Simulation summary

We ran r2SCAN+D3(BJ) on tetragonal Cs2TeO4 [I4/mmm] (on the lattice of Rb2TeO4) and found that its static dielectric constant is 14.2.
When orthorhombic Be2CdS2Se [Imm2] is calculated with PET-OMat-S (machine-learned potential), the incompressibility is 70 GPa.
We ran vdW-DF3-opt1 on tetragonal W2ZrTa3 [P4/mmm] (+3% uniaxial strain along [001]) and found that its theoretical band-gap energy is 0.00 eV.
When NiPd3Zn4As4 [P-43m] is calculated with HSE, the theoretical band-gap energy is 0.00 eV.
When hexagonal Zr2OS [P63/mmc] is calculated with MACE-MPA-0 (machine-learned potential), the incompressibility is 181 GPa.
We ran rMS-RPBEl on hexagonal Ta2N [P-31m] and found that its electronic DOS in a window of about ±0.2 eV centered on the Fermi energy is 0.325 states/eV per atom.
When orthorhombic CuMo2B2 [Immm] is calculated with GGA-PBEsol, the volume per atom is 10.3 A^3/atom.
Measurements on Ni0.8Mn0.2 (alloy) find a saturation moment per atom of 0.43 μB (96 K, at elevated temperature, not extrapolated to 0 K, magnetization). We ran r²SCAN on orthorhombic Ni4Mn [Immm] and found that its magnetic moment is 1.31 Bohr magnetons per atom.